First-principles data

[r²SCAN0] carbon disulphide (CS2) (Pnma): calculated VBM–CBM gap = 5.06 eV
[HSE] LiSe2 (Pa-3): calculated VBM–CBM gap = 0.00 eV
[evGW0@r²SCAN] Co4AsP3O4 (Cm): calculated VBM–CBM gap = 1.49 eV
[r²SCAN] Fe2Ir5Ni2Si (P4/mmm): calculated VBM–CBM gap = 0.00 eV
[HSE12s+SOC] Hf5Hg4Al (P4/mmm), on the lattice of Hf5Zn4Al: calculated VBM–CBM gap = 0.00 eV
[HSE] Ag8Tl (I4/mmm): calculated VBM–CBM gap = 0.00 eV
[r²SCAN+D3(BJ)] Pd3TeSe5 (R3), keeping the Pt3TeSe5 lattice: calculated VBM–CBM gap = 0.00 eV
[r²SCAN] TaVSi2As2 (P4mm), (110) plane strained biaxially by +2.4%: calculated VBM–CBM gap = 0.00 eV
[LC-ωPBE] C11H24Cl6In2Te2 (P-1): calculated VBM–CBM gap = 9.77 eV
[HSE] CrIr7 (Fm-3m), (111) plane strained biaxially by +1.5%: calculated VBM–CBM gap = 0.00 eV
[WC] Zr4WMn5 (P4/mmm), on the lattice of Ti4WMn5: calculated VBM–CBM gap = 0.00 eV
[GGA-PBEsol] BaSnBi2 (Cmcm), (100) plane strained biaxially by +3%: calculated VBM–CBM gap = 0.00 eV
[AM05+SOC] Hf3Pt2NiAl3 (P-62m), +1.6% [0001] uniaxial strain: calculated VBM–CBM gap = 0.00 eV
[r²SCAN] Mg3HgS4 (P-43m): calculated VBM–CBM gap = 2.39 eV
[evGW@r²SCAN] C10H8BrN3O2 (P21/m): calculated VBM–CBM gap = 5.67 eV
[HSE] Hg9Li (Pmmm): calculated VBM–CBM gap = 0.00 eV